First-principles data

Task: estimate the GW (G₀W₀@r2SCAN) result for the (110) Pb3 Se4 Sn1 surface (P4/mmm) (6.1 Å thin film).
Answer: calculated band gap 2.08 eV

Q: What does DFT (PBEsol) give for the (100) Mg1 Sc1 Zr1 surface (I4mm) (8.0 Å thin film)?
A: The calculated band gap is 0.00 eV.

Q: What does v2-sregTM give for Al2 Ca1 Mg2 N4 (Cm)?
A: The calculated band gap is 2.42 eV.

Q: What does hybrid DFT (HSE06) give for Ag2 Cu1 Sb1 Te4 (I-42m)?
A: The calculated band gap is 0.00 eV.

Task: estimate the DFT (r2SCAN) result for the (001) Cu6 Ni1 Pt5 surface (Immm) (17.1 Å thin film).
Answer: calculated band gap 0.00 eV

Task: estimate the hybrid DFT (HSE06) result for the (100) surface of In3Ga2PSb4 (Imm2) (4.4 Å film).
Answer: calculated band gap 1.33 eV

Task: estimate the vdW-DF3-opt1 result for the (11-20) surface of Zr2B (R3m) (9.5 Å film).
Answer: calculated band gap 0.00 eV

Q: What does hybrid DFT (HSE06) give for the (010) orthorhombic MnNiGe surface (Pnma) (5.4 Å thin film)?
A: The calculated band gap is 0.00 eV.